{"compound": "product complex of the gas-phase reaction Hf(CH3)2Cp2 + SiH(OSiH3)3 → HfH(CH3)2Cp + Si(OSiH3)3(cyclo[CHCHCHCHCH])", "system": "singlet; second reactant: a molecular model of a hydride; surface modeled: silica", "method": "ωB97X-D3(BJ)", "order of the additional hafnium-oxygen bond between the two reacting species from Mayer analysis": 0.29, "Hirshfeld partial charge summed over the first reactant's atoms [e]": 0.04}